Calculations on a surface Hf atom (bonded to 6 O, and to N of the adsorbate; 1.4 Å below the adsorbate-free surface's top heavy atom) beside intact adsorbed ZrCp(NMe2)3 on amorphous HfO$_{2}$ with a surface OH density of 6.7 nm⁻² (at a coverage of 0.84/nm²) with r2SCAN ΔSCF on r2SCAN+rVV10 geometries (remark: its lab check passed, but had no case like this; one small patch, and a learned potential made the glass; a bond of the surface opens; less sure for a transition metal in a compound) yield a core-level Hf 4f7/2 binding-energy shift (relative to the substrate's own line) of 0.56 eV, an initial-state part of the Hf 4f7/2 shift (relative to the substrate's own line) of 0.44 eV and a final-state (screening) part of the Hf 4f7/2 shift (relative to the substrate's own line) of 0.12 eV.